Computed values

Crystal  System  Method  Remark  ¹⁷O quadrupole coupling C_Q (eQV_zz/h) [MHz]  Asymmetry parameter η of the electric field gradient tensor
underdense amorphous InGaZnO4 of density 5.53 g/cm³  O atom (bonded to 4 In at 2.13 to 2.34 Å), quenched structure 8, no defects  r2SCAN meta-GGA  such values missed their lab check; a learned potential made the glass  3.27  0.52